Simulation summary

Zn$_{4}$HgTe$_{3}$S$_{2}$ in P1 / r2SCAN-L (remark: doubtful: it includes the strain energy of another functional's geometry) / ΔE$_{mix}$ vs. I$\bar{4}$ HgZn$_{4}$S$_{5}$ and I$\bar{4}$ HgZn$_{4}$Te$_{5}$ 28.00 meV per atom